formula & space group & case & functional & remark & result \\
\hline
NbGe & P213, cubic & - & LDA & doubtful: it includes the strain energy of another functional's geometry & formation energy -0.42 eV per atom \\
BiY2SbO8 & Cmmm, orthorhombic & (010)-oriented surface, 10.8 Å thick film & HSE06 & - & ionization energy 8.02 eV \\